At the optB88-vdW//rev-vdW-DF2 level, an adlayer of acac on Al/Cu-terminated θ-CuAl2(101) (1.88 nm² cell, acac: acetylacetonate) (remark: not checked against measurements; at best metastable in rev-vdW-DF2; lies above a mixture of thinner and denser layers in rev-vdW-DF2) shows an average formation energy ΔE_form per adsorbed species at 2.7 adsorbates/nm², with gaseous CH4, H2O and H2 as references of 3.29 eV.